First-principles data

| Crystal | Space group | Case | Method | Result | experiment |
|---|---|---|---|---|---|
| HgZn₃STe₃ | Amm2, #38 | neutral Zn antisite on the Hg site, 32 atoms per supercell | DFT-HSE06 | calculated largest eigenvalue gap in the neighborhood of the Fermi level 1.060 eV; calculated HOMO-LUMO energy gap ΔEHL 1.060 eV | - |
| BaGaTaO₅ | C2/c, #15 | Cl substitutional on O (site 1 of 3), 1 of 20 replaced | DFT (LDA) | calculated largest eigenvalue gap in the neighborhood of the Fermi level 3.333 eV; calculated HOMO-LUMO energy gap ΔEHL 0.000 eV | - |
| HfO₂ | P4₂/nmc, #137 | Fe substitutional on Hf, dopant: Fe, 6.25% | DFT-HSE06 | calculated largest eigenvalue gap in the neighborhood of the Fermi level 2.136 eV; calculated HOMO-LUMO energy gap ΔEHL 2.136 eV; total magnetic moment per cell 4 μ_B; largest on-site spin moment 3.384 μ_B | undoped HfO2 (phase not stated): band gap = 5.8 eV |
| Mg₂Cd₂Se₃Te | C2, #5 | Ga substitutional on Cd, 1 of 8 replaced | DFT-r2SCAN | calculated largest eigenvalue gap in the neighborhood of the Fermi level 1.585 eV; calculated HOMO-LUMO energy gap ΔEHL 0.000 eV | - |